Simulation summary

r2SCAN+rVV10 with HSE06 band edges run on Cmcm BaPd(010) on Fd-3m C(110) (remark: this method failed a lab check: a barrier's change between two metals on one substrate) finished: n-type Schottky barrier height = 3.77 eV, p-type Schottky barrier height = 1.54 eV
r2SCAN+rVV10 with HSE06 band edges run on LaS(100) on MgSiAs2(001) (remark: this method failed a lab check: a barrier's change between two metals on one substrate) finished: n-type Schottky barrier height = 1.18 eV, p-type Schottky barrier height = 0.58 eV
r2SCAN+rVV10 with HSE06 band edges run on As(0001) on Cu3NbSe4(110) (remark: this method failed a lab check: a barrier's change between two metals on one substrate) finished: n-type Schottky barrier height = 1.55 eV, p-type Schottky barrier height = 0.60 eV
r2SCAN+rVV10 with HSE06 band edges run on Ti3AlN(111) on Sr3V2O8(0001) (remark: this method failed a lab check: a barrier's change between two metals on one substrate) finished: n-type Schottky barrier height = 0.52 eV, p-type Schottky barrier height = 4.71 eV
r2SCAN+rVV10 with HSE06 band edges run on Ni5Ge3(110) on triclinic HfZrO4(101) [baddeleyite (-101)] (remark: this method failed a lab check: a barrier's change between two metals on one substrate) finished: n-type Schottky barrier height = 1.72 eV, p-type Schottky barrier height = 3.65 eV
r2SCAN+rVV10 with HSE06 band edges run on Li(100) on MgCN2(01-12) (remark: this method failed a lab check: a barrier's change between two metals on one substrate) finished: n-type Schottky barrier height = 1.41 eV, p-type Schottky barrier height = 3.61 eV
r2SCAN+rVV10 with HSE06 band edges run on interface between Fe(110) and GaPO4(01−12) (berlinite structure) finished: n-type Schottky barrier height = 2.71 eV
r2SCAN with HSE06 band edges run on Hf5Si3 on Ga2AsP(110) (remark: this method failed its lab check) finished: n-type Schottky barrier height = 0.73 eV, p-type Schottky barrier height = 1.08 eV
r2SCAN with hybrid band edges run on monolayer MoTe2 channel with a Ta0.6Si0.4O2.3 dielectric (remark: a learned potential made the glass; this method failed its lab check) finished: conduction band discontinuity ΔEc (positive if higher in Ta0.6Si0.4O2.3) = 0.659 eV, valence band discontinuity ΔEv (positive if higher in MoTe2) = 4.347 eV
r2SCAN with HSE06 band edges run on TiIr3 on diamond(001) (remark: this method failed its lab check) finished: n-type Schottky barrier height = 4.47 eV, p-type Schottky barrier height = 0.82 eV
r2SCAN with HSE06 band edges run on Ti2AlN on Si(001) (remark: this method failed its lab check) finished: n-type Schottky barrier height = 0.36 eV, p-type Schottky barrier height = 0.76 eV
r2SCAN+rVV10 with HSE06 band edges run on NbN(100)–monolayer GaS interface (remark: this method failed a lab check: a barrier's change between two contacts, against spectra) finished: n-type Schottky barrier height = 0.328 eV, p-type Schottky barrier height = 2.946 eV
r2SCAN with hybrid band edges run on GaN channel with a Hf0.8Er0.2O1.9 dielectric (remark: a learned potential made the glass; this method failed a lab check: barrier for electrons; 4f levels left out) finished: conduction band discontinuity ΔEc (positive if higher in Hf0.8Er0.2O1.9) = 1.878 eV
r2SCAN+rVV10 with HSE06 band edges run on VNi3(001) on RuSi(100) (remark: this method failed a lab check: a barrier's change between two metals on one substrate) finished: n-type Schottky barrier height = 0.43 eV, p-type Schottky barrier height = 0.26 eV
r2SCAN+rVV10 with HSE06 band edges run on interface between Ni(111) and MgTiO3(10−14) (ilmenite structure) finished: n-type Schottky barrier height = 1.24 eV
r2SCAN+rVV10 with HSE06 band edges run on Ni3Si(111) on YOF(0001) (remark: this method failed a lab check: a barrier's change between two metals on one substrate) finished: n-type Schottky barrier height = 3.27 eV, p-type Schottky barrier height = 3.39 eV
r2SCAN+rVV10 with HSE06 band edges run on Pt2Si(100) on Sm2O2S(01-11) (remark: this method failed a lab check: a barrier's change between two metals on one substrate; 4f levels left out) finished: n-type Schottky barrier height = 1.51 eV, p-type Schottky barrier height = 2.43 eV
r2SCAN+rVV10 with HSE06 band edges run on interface between Os(0001) and ZrO2(001) (tetragonal zirconia structure) finished: n-type Schottky barrier height = 1.94 eV
r2SCAN with HSE06 band edges run on Tb on AlGaN2(000-1) (remark: this method failed its lab check; 4f levels left out) finished: n-type Schottky barrier height = 2.04 eV, p-type Schottky barrier height = 2.14 eV
r2SCAN+rVV10 with HSE06 band edges run on NiAl(110) on Ba3P4(010) (remark: this method failed a lab check: a barrier's change between two metals on one substrate) finished: n-type Schottky barrier height = 0.63 eV, p-type Schottky barrier height = 0.44 eV
r2SCAN with HSE06 band edges run on C49-TiSi2 on Si(111), with Cl segregated at the interface (remark: this method failed its lab check) finished: n-type Schottky barrier height = 0.41 eV, p-type Schottky barrier height = 0.71 eV
r2SCAN with HSE06 band edges run on YSi on BeTe(110) (remark: this method failed a lab check: a barrier's change between two contacts on one III–V crystal; this method failed a lab check: a barrier's change between two nitrides or other such compounds on Si or Ge) finished: n-type Schottky barrier height = 1.25 eV, p-type Schottky barrier height = 1.16 eV
r2SCAN+rVV10 with HSE06 band edges run on Ti2AlC(0001) on Dy2O3(110) (remark: this method failed a lab check: a barrier's change between two metals on one substrate; 4f levels left out) finished: n-type Schottky barrier height = 1.09 eV, p-type Schottky barrier height = 4.40 eV
r2SCAN with hybrid band edges run on amorphous Si0.8La0.2O1.38N0.35 on GaN (remark: a learned potential made the glass; this method failed a lab check: barrier for electrons) finished: conduction band discontinuity ΔEc (positive if higher in Si0.8La0.2O1.38N0.35) = 3.024 eV
r2SCAN with HSE06 band edges run on TaN on GaSb(001) (remark: this method failed a lab check: a barrier's change between two contacts on one III–V crystal; this method failed a lab check: a barrier's change between two nitrides or other such compounds on Si or Ge) finished: n-type Schottky barrier height = 0.55 eV, p-type Schottky barrier height = -0.01 eV
r2SCAN with HSE06 band edges run on TaMoN on GaP(110) (remark: this method failed its lab check) finished: n-type Schottky barrier height = 1.23 eV, p-type Schottky barrier height = 1.00 eV
r2SCAN+rVV10 with HSE06 band edges run on TbMg(110) on AgGaS2(101) (remark: this method failed a lab check: a barrier's change between two metals on one substrate; 4f levels left out) finished: n-type Schottky barrier height = 0.35 eV, p-type Schottky barrier height = 1.92 eV
r2SCAN+rVV10 with HSE06 band edges run on MoN(10-10) on tetragonal ZrO2(001) (remark: this method failed a lab check: a barrier's change between two metals on one substrate) finished: n-type Schottky barrier height = 1.38 eV, p-type Schottky barrier height = 4.31 eV
r2SCAN+rVV10 with HSE06 band edges run on Sb(0001) on La-ended La2SiO5(010) (X1 oxyorthosilicate structure) finished: n-type Schottky barrier height = 2.96 eV
r2SCAN with HSE06 band edges run on YGa2 on diamond(001) (remark: this method failed its lab check) finished: n-type Schottky barrier height = 3.99 eV, p-type Schottky barrier height = 1.31 eV
HSE06 hybrid DFT run on Sn in place of Ge or Si at the interface of Ti5Si3(0001) on Si0.5Ge0.5(111), 1.88×10¹⁴ per cm² (remark: another sort of site lies lower; an idealized interface; the same calculation in r2SCAN failed its lab check) finished: barrier height for electrons (ΦB,n) = 0.55 eV, Schottky barrier height to p-type material, φBp = 0.37 eV
r2SCAN+rVV10 with HSE06 band edges run on RuO2(110) on RuTe2(100) (remark: this method failed a lab check: a barrier's change between two metals on one substrate) finished: n-type Schottky barrier height = -0.25 eV, p-type Schottky barrier height = 0.95 eV